{"compound": "monoclinic K2Tl3InBr6", "space_group": "C2, #5", "system": "(001) biaxial strain, ε = +1.5%", "method": "HSE06", "theoretical band gap [eV]": 3.21}
{"compound": "orthorhombic In2Al2NP3", "space_group": "Pmm2, #25", "system": "ε = +3% along [010], all other strain components zero", "method": "HSE06", "theoretical band gap [eV]": 0.71}